formula & symmetry & theory & remark & result & expt. \\
\hline
Li$_{2}$CuSb & P6$_{3}$/mmc, no. 194 & Boltzmann equation in r²SCAN & without scattering by electrons; metallic, and in good metals electrons carry most of the heat; the lattice part leaves out scattering by electrons, so may be too high & lattice thermal conductivity anisotropy ratio κ$_{max}$/κ$_{min}$ at room temperature (BTE, r2SCAN) 2.07; minimum principal component of κ$_{ph}$(300 K) from the BTE at the r²SCAN level 2.63 W/(m·K); mean κ$_{lat}$ at room temperature obtained by solving the phonon Boltzmann equation with r2SCAN force constants 4.51 W/(m·K) & - \\
magnesium cobaltite & P4$_{1}$22, no. 91 & Boltzmann equation in r²SCAN & without scattering by spins & lattice thermal conductivity anisotropy ratio κ$_{max}$/κ$_{min}$ at room temperature (BTE, r2SCAN) 1.11; minimum principal component of κ$_{ph}$(300 K) from the BTE at the r²SCAN level 31.25 W/(m·K); mean κ$_{lat}$ at room temperature obtained by solving the phonon Boltzmann equation with r2SCAN force constants 32.36 W/(m·K) & - \\
SrFe$_{2}$OS$_{2}$ & Pmmn, no. 59 & Boltzmann equation in r²SCAN & without scattering by spins & lattice thermal conductivity anisotropy ratio κ$_{max}$/κ$_{min}$ at room temperature (BTE, r2SCAN) 1.46; minimum principal component of κ$_{ph}$(300 K) from the BTE at the r²SCAN level 3.75 W/(m·K); lattice thermal conductivity (κ$_{xx}$ + κ$_{yy}$ + κ$_{zz}$)/3 at room temperature in r2SCAN 4.36 W/(m·K) & - \\
ZrCoSb & P63mc & Boltzmann equation in r²SCAN & without scattering by electrons; metallic, and in good metals electrons carry most of the heat; the lattice part leaves out scattering by electrons, so may be too high & lattice thermal conductivity anisotropy ratio κ$_{max}$/κ$_{min}$ at room temperature (BTE, r2SCAN) 1.18; minimum principal component of κ$_{ph}$(300 K) from the BTE at the r²SCAN level 9.64 W/(m·K); lattice thermal conductivity (κ$_{xx}$ + κ$_{yy}$ + κ$_{zz}$)/3 at room temperature in r2SCAN 10.2 W/(m·K) & ZrCoSb (half-Heusler, F-43m): thermal conductivity = 21 W/(m K) (323 K, undoped) \\
Ca5Pb3Zr8O24 & R3 & Boltzmann equation in r²SCAN & - & lattice thermal conductivity anisotropy ratio κ$_{max}$/κ$_{min}$ at room temperature (BTE, r2SCAN) 1.20; minimum principal component of κ$_{ph}$(300 K) from the BTE at the r²SCAN level 1.86 W/(m·K); mean relative phonon linewidth at room temperature (r2SCAN) 3.6 %; mean κ$_{lat}$ at room temperature obtained by solving the phonon Boltzmann equation with r2SCAN force constants 2.12 W/(m·K) & - \\
Mg3VS4 & P-6m2 & Boltzmann equation in r²SCAN+rVV10 & without scattering by spins & lattice thermal conductivity anisotropy ratio κ$_{max}$/κ$_{min}$ at room temperature (BTE, r2SCAN) 1.46; minimum principal component of κ$_{ph}$(300 K) from the BTE at the r²SCAN level 5.94 W/(m·K); average κ$_{lat}$ (r2SCAN+vdW, 300 K) 7.8 W/(m·K) & - \\
LuCuZnAs$_{2}$ & P2/m, no. 10 & Boltzmann equation in r²SCAN & without scattering by electrons & lattice thermal conductivity anisotropy ratio κ$_{max}$/κ$_{min}$ at room temperature (BTE, r2SCAN) 1.72; minimum principal component of κ$_{ph}$(300 K) from the BTE at the r²SCAN level 1.75 W/(m·K); mean κ$_{lat}$ at room temperature obtained by solving the phonon Boltzmann equation with r2SCAN force constants 2.59 W/(m·K) & - \\
Mg2HgS3 & Fdd2 & Boltzmann equation in r²SCAN & - & lattice thermal conductivity anisotropy ratio κ$_{max}$/κ$_{min}$ at room temperature (BTE, r2SCAN) 1.04; minimum principal component of κ$_{ph}$(300 K) from the BTE at the r²SCAN level 1.66 W/(m·K); ⟨Γ/ω⟩ (phonon BTE, r2SCAN, 300 K) 2.37 %; mean κ$_{lat}$ at room temperature obtained by solving the phonon Boltzmann equation with r2SCAN force constants 1.70 W/(m·K) & - \\